Simulation summary

1. amorphous indium-zinc oxide (5:1 In:Zn), O atom (neighbours In at 2.05 Å (which has 5 O), In at 2.14 Å (6 O), In at 2.20 Å (6 O)), defect-free, melt-quenched sample 5, broadened by 1 eV, energy scale aligned to the experimental peak of ZnO: LAK with a full core hole on r2SCAN geometries (remark: not checked against measurements; a learned potential made the glass) O K-edge XANES peak height (absolute cross section, peak 1 of 3) 0.86 Mb, O K-edge absorption cross section at the 2nd of 3 peaks 0.73 Mb, peak absorption cross section σ_peak at the oxygen K edge (3rd peak out of 3) 0.57 Mb
2. a-InGaZnO4 model prepared by cooling at 270 K/ps, O atom (neighbours Ga at 1.81 Å (which has 4 O), Zn at 1.95 Å (5 O), In at 2.14 Å (5 O)), defect-free, melt-quenched sample 6, broadened by 1 eV, energy scale aligned to the experimental peak of ZnO: r2SCAN with half a core hole (remark: not checked against measurements; a learned potential made the glass) O K-edge XANES peak height (absolute cross section, peak 1 of 2) 0.77 Mb, O K-edge absorption cross section at the 2nd of 2 peaks 1.02 Mb
3. amorphous mixed oxide of indium, gallium and zinc in the atomic proportions 1:4:1, O atom (of a hydroxyl; neighbours Ga at 2.03 Å (which has 5 O), In at 2.22 Å (6 O), In at 2.23 Å (5 O); H at 0.963 Å; 0.96 Å from the defect) at interstitial H (charge +1; as a hydroxyl; nearest metals Zn at 2.4 Å, Ga at 2.5 Å, Ga at 2.5 Å, In at 2.7 Å and In at 2.8 Å), 1 eV smearing, energy calibration from the experimental ZnO peak position: r2SCAN with half a core hole (remark: not checked against measurements; a learned potential made the glass) O K-edge XANES peak height (absolute cross section, peak 1 of 3) 1.14 Mb, O K-edge absorption cross section at the 2nd of 3 peaks 1.03 Mb, peak absorption cross section σ_peak at the oxygen K edge (3rd peak out of 3) 0.77 Mb
4. amorphous indium-zinc oxide (1:5 In:Zn), O atom (neighbours In at 2.01 Å (which has 4 O), Zn at 2.01 Å (4 O), Zn at 2.12 Å (4 O), Zn at 2.27 Å (4 O); 2.29 Å from the defect) at an O vacancy (charge 0; the missing O was bonded to 1 In and 3 Zn; nearest metals Zn at 1.7 Å, Zn at 1.9 Å, Zn at 2.0 Å, In at 2.6 Å and Zn at 3.1 Å), 1 eV smearing, energy calibration from the experimental ZnO peak position: r2SCAN with a full core hole (remark: not checked against measurements; a learned potential made the glass; it may ionize in a larger cell) O K-edge XANES peak height (absolute cross section, peak 1 of 4) 0.51 Mb, O K-edge absorption cross section at the 2nd of 4 peaks 0.90 Mb, peak absorption cross section σ_peak at the oxygen K edge (3rd peak out of 4) 0.68 Mb, O K-edge XAS peak cross-section (peak 4 of 4) 0.67 Mb
5. amorphous indium-zinc oxide (2:1 In:Zn), O atom (of a hydroxyl; neighbours In at 2.25 Å (which has 5 O), In at 2.29 Å (6 O), In at 2.32 Å (6 O); H at 0.971 Å; 0.97 Å from the defect) at interstitial H (charge +1; as a hydroxyl; nearest metals Zn at 2.4 Å, In at 2.6 Å, Zn at 2.8 Å, In at 2.9 Å and In at 2.9 Å), 1 eV smearing, energy calibration from the experimental ZnO peak position: LAK with a full core hole on r2SCAN geometries (remark: not checked against measurements; a learned potential made the glass) O K-edge XANES peak height (absolute cross section, peak 1 of 3) 1.27 Mb, O K-edge absorption cross section at the 2nd of 3 peaks 1.02 Mb, peak absorption cross section σ_peak at the oxygen K edge (3rd peak out of 3) 0.49 Mb
6. amorphous Ga-Zn oxide (Ga:Zn = 5:1), O atom (neighbours Ga at 1.85 Å (which has 4 O), Ga at 1.89 Å (5 O), Ga at 2.06 Å (6 O)), defect-free, quenched sample 6, 1 eV broadening, energy scale calibrated to ZnO's measured peak: r2SCAN with a full core hole (remark: not checked against measurements; a learned potential made the glass) O K-edge XANES peak height (absolute cross section, peak 1 of 4) 1.16 Mb, O K-edge absorption cross section at the 2nd of 4 peaks 0.91 Mb, peak absorption cross section σ_peak at the oxygen K edge (3rd peak out of 4) 0.57 Mb, O K-edge XAS peak cross-section (peak 4 of 4) 0.55 Mb
7. amorphous indium-gallium oxide (1:5 In:Ga), O atom (neighbours Ga at 1.83 Å (which has 4 O), Ga at 1.87 Å (4 O), Ga at 1.89 Å (4 O)), defect-free, melt-quenched sample 4, broadened by 1 eV, energy scale aligned to the experimental peak of ZnO: r2SCAN with half a core hole (remark: not checked against measurements; a learned potential made the glass) O K-edge XANES peak height (absolute cross section, peak 1 of 3) 1.35 Mb, O K-edge absorption cross section at the 2nd of 3 peaks 0.94 Mb, peak absorption cross section σ_peak at the oxygen K edge (3rd peak out of 3) 0.53 Mb
8. amorphous gallium-zinc oxide (2:1 Ga:Zn), O atom (neighbours Ga at 1.83 Å (which has 4 O), Ga at 1.85 Å (4 O), Zn at 1.97 Å (4 O); 3.06 Å from the defect) at an O vacancy (charge +2; the missing O was bonded to 3 Ga; nearest metals Ga at 2.7 Å, Ga at 2.7 Å, Ga at 3.3 Å, Zn at 3.3 Å and Ga at 3.3 Å), 1 eV smearing, energy calibration from the experimental ZnO peak position: r2SCAN with a full core hole (remark: not checked against measurements; a learned potential made the glass) O K-edge XANES peak height (absolute cross section, peak 1 of 4) 1.17 Mb, O K-edge absorption cross section at the 2nd of 4 peaks 0.41 Mb, peak absorption cross section σ_peak at the oxygen K edge (3rd peak out of 4) 0.42 Mb, O K-edge XAS peak cross-section (peak 4 of 4) 0.42 Mb
9. amorphous mixed oxide of indium, gallium and zinc in the atomic proportions 3:1:1, O atom (neighbours Ga at 1.84 Å (which has 4 O), Ga at 1.86 Å (4 O), In at 2.13 Å (5 O); 2.41 Å from the defect) at an O vacancy (charge +2; the missing O was bonded to 2 In and 1 Ga; nearest metals Ga at 2.1 Å, In at 2.2 Å, In at 2.3 Å, In at 3.1 Å and Zn at 3.4 Å), 1 eV smearing, energy calibration from the experimental ZnO peak position: r2SCAN with half a core hole (remark: not checked against measurements; a learned potential made the glass) O K-edge XANES peak cross-section (only peak) 1.24 Mb
10. amorphous mixed oxide of indium, gallium and zinc in the atomic proportions 3:2:1, O atom (neighbours Ga at 1.84 Å (which has 4 O), Zn at 1.91 Å (4 O), Zn at 1.92 Å (5 O)), defect-free, melt-quenched sample 4, broadened by 1 eV, energy scale aligned to the experimental peak of ZnO: r2SCAN with half a core hole (remark: not checked against measurements; a learned potential made the glass) O K-edge XANES peak height (absolute cross section, peak 1 of 3) 1.10 Mb, O K-edge absorption cross section at the 2nd of 3 peaks 1.08 Mb, peak absorption cross section σ_peak at the oxygen K edge (3rd peak out of 3) 0.63 Mb
11. amorphous mixed oxide of indium, gallium and zinc in the atomic proportions 5:1:6, O atom (neighbours Zn at 2.01 Å (which has 5 O), In at 2.13 Å (5 O), In at 2.15 Å (6 O), In at 2.55 Å (5 O)), defect-free, melt-quenched sample 6, broadened by 1 eV, energy scale aligned to the experimental peak of ZnO: r2SCAN with half a core hole (remark: not checked against measurements; a learned potential made the glass) O K-edge XANES peak height (absolute cross section, peak 1 of 3) 1.25 Mb, O K-edge absorption cross section at the 2nd of 3 peaks 1.02 Mb, peak absorption cross section σ_peak at the oxygen K edge (3rd peak out of 3) 0.87 Mb
12. amorphous indium-gallium oxide (2:1 In:Ga), O atom (neighbours Ga at 1.91 Å (which has 4 O), Ga at 1.92 Å (4 O), In at 2.24 Å (6 O), In at 2.26 Å (6 O)), defect-free, melt-quenched sample 1, broadened by 1 eV, energy scale aligned to the experimental peak of ZnO: r2SCAN with a full core hole (remark: not checked against measurements; a learned potential made the glass) O K-edge XANES peak height (absolute cross section, peak 1 of 3) 1.37 Mb, O K-edge absorption cross section at the 2nd of 3 peaks 0.93 Mb, peak absorption cross section σ_peak at the oxygen K edge (3rd peak out of 3) 0.42 Mb
13. amorphous gallium-zinc oxide (1:1 Ga:Zn), O atom (neighbours Ga at 1.81 Å (which has 4 O), Ga at 1.84 Å (4 O), Zn at 2.11 Å (4 O); 3.52 Å from the defect) at an O vacancy (charge +2; the missing O was bonded to 2 Ga and 1 Zn; nearest metals Zn at 2.5 Å, Ga at 2.9 Å, Ga at 2.9 Å, Zn at 2.9 Å and Ga at 3.1 Å), 1 eV smearing, energy calibration from the experimental ZnO peak position: r2SCAN with a full core hole (remark: not checked against measurements; a learned potential made the glass; includes a lasting rearrangement of the glass) O K-edge XANES peak height (absolute cross section, peak 1 of 3) 1.11 Mb, O K-edge absorption cross section at the 2nd of 3 peaks 0.78 Mb, peak absorption cross section σ_peak at the oxygen K edge (3rd peak out of 3) 0.50 Mb
14. amorphous In-Ga-Zn oxide (In:Ga:Zn = 2:3:1), O atom (of a hydroxyl; neighbours Ga at 1.89 Å (which has 5 O), In at 2.10 Å (6 O), Zn at 2.27 Å (5 O); H at 0.990 Å; 0.99 Å from the defect) at interstitial H (charge +1; as a hydroxyl; nearest metals Ga at 2.4 Å, Ga at 2.5 Å, Ga at 2.6 Å, In at 2.8 Å and Zn at 2.8 Å), 1 eV broadening, energy scale calibrated to ZnO's measured peak: LAK with a full core hole on r2SCAN geometries (remark: not checked against measurements; a learned potential made the glass) O K-edge XANES peak height (absolute cross section, peak 1 of 2) 0.92 Mb, O K-edge absorption cross section at the 2nd of 2 peaks 1.24 Mb
15. amorphous indium-gallium oxide (1:1 In:Ga), O atom (neighbours Ga at 1.86 Å (which has 4 O), Ga at 1.90 Å (5 O), In at 2.10 Å (6 O)), defect-free, melt-quenched sample 7, broadened by 1 eV, energy scale aligned to the experimental peak of ZnO: r2SCAN with a full core hole (remark: not checked against measurements; a learned potential made the glass) O K-edge XANES peak height (absolute cross section, peak 1 of 2) 1.03 Mb, O K-edge absorption cross section at the 2nd of 2 peaks 1.14 Mb